DFT results

| Compound | Symmetry | Case | Theory | Remark | Result |
|---|---|---|---|---|---|
| rhombohedral barium titanate | - | interstitial P | r²SCAN | a lower state may be missing | unpaired electrons (charge +5) 0.0; unpaired electrons (charge +3) 0.0; unpaired electrons (charge +2) 1 |
| hexagonal La2O3 | P-3m1 | Ir on La's site | r²SCAN | the spin is unsure | unpaired electrons (charge -2) 0.0; unpaired electrons (charge -4) 0.0; local moment on the Ir atom (charge +4, in its PAW sphere) 1.18 μB; local moment on the Ir atom (charge +3, in its PAW sphere) 1.64 μB; local moment on the Ir atom (charge +2, in its PAW sphere) 1.25 μB; local moment on the Ir atom (charge +1, in its PAW sphere) 1.78 μB |